Calculated properties

crystal	symmetry	theory	mean bond length between the Ti site and its 12 nearest neighbours [Å]
TiWAl<sub>6</sub>	C2/m	GGA-PBEsol	2.778
Ti<sub>2</sub>Ni<sub>2</sub>Zn<sub>3</sub>	C2/m	r2SCAN meta-GGA	2.759